Simulation summary

Y2ScInN4 (space group Cm) | DFT (r2SCAN) | a 11.09 Å | unit cell dimension b 3.362 Å | unit-cell parameter c 5.815 Å | mass density 6.108 g/cm^3 | average nearest-neighbor distance 2.312 Å | lattice parameter β (conventional cell) 99.31 °
MnMgSeTe (space group Pm) | DFT-PBEsol | a 6.870 Å | unit cell dimension b 3.947 Å | unit-cell parameter c 6.875 Å | mass density 5.406 g/cm^3 | average nearest-neighbor distance 2.738 Å | lattice parameter β (conventional cell) 109.6 °
ordered Hf0.25Zr0.25Ti0.5O2 (space group Pmmm) | DFT-PBE | a 3.124 Å | unit cell dimension b 6.733 Å | unit-cell parameter c 6.769 Å | mass density 5.755 g/cm^3 | average nearest-neighbor distance 2.018 Å
VTi2WO8 (space group Pmmm), uniaxial strain ε = -1.5% along [100] | DFT-PBE | a 2.880 Å | unit cell dimension b 6.626 Å | unit-cell parameter c 6.761 Å | mass density 5.901 g/cm^3 | average nearest-neighbor distance 1.963 Å | minimum first-shell coordination distance d_min of O 1.943 Å
Rb2Pd3MnO6 (space group R-3m) | PBE+U | a 6.089 Å | unit-cell parameter c 19.67 Å
Ta2NbTi2C5 (space group R3m), uniaxial strain ε = -3% along [0001] | DFT-PBEsol | a 3.131 Å | unit-cell parameter c 36.79 Å | mass density 9.737 g/cm^3 | average nearest-neighbor distance 2.177 Å | minimum first-shell coordination distance d_min of Ti 2.159 Å | longest Ti bond length in the first coordination shell 2.170 Å
GeTi3O8 (space group P312), uniaxial strain ε = -1.5% along [0001] | DFT-PBEsol | a 5.831 Å | unit-cell parameter c 18.77 Å | mass density 2.069 g/cm^3 | average nearest-neighbor distance 1.773 Å | minimum first-shell coordination distance d_min of Ge 1.736 Å | longest Ge bond length in the first coordination shell 1.742 Å
rhombohedral TaBiBa2O6, (0001) in-plane biaxial strain of +2% | DFT-PBEsol | a 6.210 Å | unit-cell parameter c 14.39 Å | mass density 7.886 g/cm^3 | average nearest-neighbor distance 2.194 Å | longest Ba bond length in the first coordination shell 3.116 Å | out-of-plane strain ε⊥ for the (0001) orientation -1.784 %
Cu2InGaO4 (space group P-3m1) | DFT-PBEsol | a 3.138 Å | unit-cell parameter c 11.54 Å | mass density 6.338 g/cm^3 | average nearest-neighbor distance 1.899 Å
Mg2CdHg2S5 (space group I-4m2) | DFT (LDA) | a 4.076 Å | unit-cell parameter c 28.24 Å | mass density 5.113 g/cm^3 | average nearest-neighbor distance 2.467 Å
AlInCdO4 (space group R3m), uniaxial strain ε = -1% along [11-20] | DFT-PBEsol | a 3.322 Å | unit-cell parameter c 27.07 Å | mass density 6.170 g/cm^3 | average nearest-neighbor distance 1.996 Å | minimum first-shell coordination distance d_min of Al 1.845 Å | longest Al bond length in the first coordination shell 1.919 Å
ScHO2 (space group Cmc21), under an applied pressure of 4 GPa | r2SCAN+D3(BJ) | a 3.216 Å | unit cell dimension b 12.39 Å | unit-cell parameter c 4.021 Å | mass density 3.232 g/cm^3 | average nearest-neighbor distance 1.534 Å | minimum first-shell coordination distance d_min of Sc 2.061 Å [experiment: ScHO2 (orthorhombic, Cmcm) at ambient pressure: density = 3020 kg/m³]
ordered Na1.5Li0.5ZnS2 (space group Imm2), uniaxial strain ε = +1.6% along [100] | DFT (r2SCAN) | a 3.957 Å | unit cell dimension b 8.511 Å | unit-cell parameter c 11.79 Å | mass density 2.800 g/cm^3 | average nearest-neighbor distance 2.481 Å | minimum first-shell coordination distance d_min of Li 2.311 Å
MnVSr3O8 (space group R3m) | DFT-PBEsol | a 5.535 Å | unit-cell parameter c 20.11 Å | mass density 4.636 g/cm^3 | average nearest-neighbor distance 1.873 Å | minimum first-shell coordination distance d_min of V 1.695 Å | longest V bond length in the first coordination shell 1.713 Å
Sc2AlIn3N6 (space group P1), +0.75% biaxial strain in the (010) plane | DFT-PBE | a 6.064 Å | unit cell dimension b 6.013 Å | unit-cell parameter c 6.576 Å | mass density 5.147 g/cm^3 | average nearest-neighbor distance 2.041 Å | minimum first-shell coordination distance d_min of In 2.146 Å
NbTaO5 (space group P2/m), (001) in-plane biaxial strain of -2.4% | DFT (r2SCAN) | a 5.445 Å | unit cell dimension b 3.472 Å | unit-cell parameter c 12.27 Å | mass density 5.068 g/cm^3 | average nearest-neighbor distance 1.855 Å | minimum first-shell coordination distance d_min of O 1.805 Å